With r2SCAN + dilute-defect thermodynamics, we obtain for hexagonal Al₃Zr₄ (P6/mmm) (Zr-rich by 0.2 at.%) (remark: this method missed its lab check on diffusion in compounds; a lower path may exist) an effective activation energy at 300 °C of diffusion by the Zr vacancy, formation plus migration (in the basal plane) of 5.96 eV, an effective activation energy at 300 °C of diffusion by the Al interstitial, formation plus migration (in the basal plane) of 5.48 eV and an effective activation energy at 300 °C of diffusion by the Zr interstitial, formation plus migration (in the basal plane) of 4.67 eV.

Calculations on ZrSi2 (Cmcm) (0.2 at.% excess Si) with PBEsol + dilute-defect thermodynamics (remark: the same calculation in r2SCAN missed its lab check on diffusion in compounds; a lower path may exist) yield an effective activation energy at 300 °C of diffusion by the Zr vacancy, formation plus migration (along a) of 5.19 eV, an effective activation energy at 300 °C of diffusion by the Si antisite-vacancy pair, formation plus migration (along a) of 3.15 eV, an effective activation energy at 300 °C of diffusion by the Zr antisite-vacancy pair, formation plus migration (along a) of 8.94 eV, an effective activation energy at 300 °C of diffusion by the divacancy, formation plus migration (along a) of 4.32 eV and an effective activation energy at 300 °C of diffusion by the Zr interstitial, formation plus migration (along a) of 7.97 eV.